First-principles data

Compound & System & Theory & Remark & Result \\
\hline
amorphous In-Zn mixed oxide with a molar In-to-Zn ratio of 1:3 & In atom (neighbours O at 2.00, 2.07, 2.11, 2.23 and 2.24 Å; nearest metal In at 3.18 Å; 3.2 Å from the defect) at interstitial H (charge 0; as H on metal; nearest metals Zn at 1.7 Å, Zn at 1.8 Å, Zn at 2.8 Å, Zn at 2.9 Å and In at 2.9 Å) & HSE06 on r2SCAN geometries & a learned potential made the glass; the structure isn't a minimum in HSE06; this method's Ga and In couplings were 30 to 70% too small in two measured radicals; the isotropic part lacks core polarization; this form is never the stable one in HSE06 & isotropic ¹¹⁵In hyperfine coupling -25.0 MHz; principal ¹¹⁵In hyperfine value (smallest in size) -24.0 MHz; principal ¹¹⁵In hyperfine value (middle in size) -24.7 MHz; principal ¹¹⁵In hyperfine value (largest in size) -26.3 MHz \\
Ge-doped m-ZrO$_{2}$ (space group P21/c), 6.25 cat.% Ge, with uncompensated O vacancies at 1.56% of O sites & fully relaxed, single Zr$_{30}$Ge$_{2}$O$_{63}$ SQS & r2SCAN & not checked against measurements & mean static permittivity (at fixed strain) 19.8; mean optical permittivity 4.87; lowest principal static permittivity (at fixed strain) 17.0; middle principal static permittivity (at fixed strain) 20.4; highest principal static permittivity (at fixed strain) 22.1 \\
the gas-phase reaction WCl4(NH2)2 → WCl4(NH2) + NH2 & - & a collision-limit estimate on ωB97M(2)//PBE0-D3(BJ) & not checked against measurements & log10 of an upper bound on the high-pressure rate constant in s⁻¹ (200 °C) -4.9; log10 of an upper bound on the high-pressure rate constant in s⁻¹ (300 °C) -0.7; log10 of an upper bound on the high-pressure rate constant in s⁻¹ (400 °C) 2.3 \\
cyclo[C(CHCH)CCHCHCHCH]* → cyclo[C(CHCH)CCCHCHCH]* + H* on Mo(321) & - & RPBE//rev-vdW-DF2 & not checked against measurements & reaction energy (each species adsorbed separately) -1.05 eV \\
In interstitial in a-Si$_{2}$N$_{2}$O & q = +2, midgap Fermi level, mean over the most stable site in each supercell & DD-PBE0 on r2SCAN geometries & not checked against measurements; a learned potential made the glass; the guest binds to a flaw of the glass in some cells & solution energy (against a free In atom) 0.71 eV \\
rutile TiO2 & (001) film strained 25% of the way to the lattice of SnO2, space group I212121, the ideal rutile cell's axes a ≤ b & PBEsol & not checked against measurements; its symmetry isn't settled & lattice constant a 4.637 Å; lattice constant b 4.637 Å; lattice constant c 2.924 Å; volume per formula unit 31.44 Å³ \\
amorphous HfO$_{2}$ with 6.7 OH/nm² & reaction GaMe3 → GaMe2* + Me* (GaMe3 = trimethylgallium), lateral cell area 1.19 nm², under 10 Pa of gas & transition-state theory on rev-vdW-DF2//r2SCAN+rVV10 & this method missed its lab check on sticking probabilities; one patch of a glass that a learned potential made; the product can fall back, so it assumes a further step that takes 1 s; with estimated vibrations & log10 of the net rate per site in s⁻¹, ignoring competing reactions (150 °C) -8.5; log10 of the net rate per site in s⁻¹, ignoring competing reactions (250 °C) -9.7; log10 of the net rate per site in s⁻¹, ignoring competing reactions (350 °C) -10.6; log10 of the net rate per site in s⁻¹, ignoring competing reactions (450 °C) -11.2 \\
Sn vacancy in free-standing puckered monolayer SnSe & - & rev-vdW-DF2 & a shallow level, mostly set by the cell's size; depends on the cell's size; one charge is never the lowest in HSE06 (negative U); such values missed their lab check & transition level above valence band (-1/-2) 0.53 eV; transition level below conduction band (-1/-2) 0.49 eV; transition level relative to the vacuum level (-1/-2) -4.01 eV \\
RuH$_{2}$(PF$_{3}$)$_{2}$ adsorbed on the Al-terminated RuAl(100) surface precovered with 7.4 Al atoms/nm² & cell cross-section 1.07 nm^2 & rev-vdW-DF2 & this method missed its lab check on clean surfaces; an adsorbed state may be short-lived & change in adsorption energy from the clean surface (positive if weaker) 0.47 eV \\
gaseous AlMeI & name: iodo(methyl)aluminium & r2SCAN-D4//ωB97X-D3(BJ) & not checked against measurements & vertical ionization energy 7.61 eV; vertical electron affinity 1.06 eV; adiabatic electron affinity 1.57 eV; anion vertical detachment energy 1.92 eV \\
an isolated pair of neutral Sc and Bi atoms & lowest electronic state found, classical scattering by the repulsive part of the potential, Bi striking Sc at rest, by laboratory energy & scalar-relativistic r2SCAN & not checked against measurements & nuclear stopping cross section (at 565 eV) 845 eV Å²; nuclear stopping cross section (at 1695 eV) 1530 eV Å²; nuclear stopping cross section (at 5649 eV) 2710 eV Å²; nuclear stopping cross section (at 16946 eV) 4260 eV Å² \\
gas-phase dissociative electron attachment e⁻ + Sn(hmds)2 → Sn(hmds)⁻ + hmds & hmds: bis(trimethylsilyl)amido & r2SCAN-D4//ωB97X-D3(BJ) & not checked against measurements & thermochemical threshold energy at 0 K 1.91 eV \\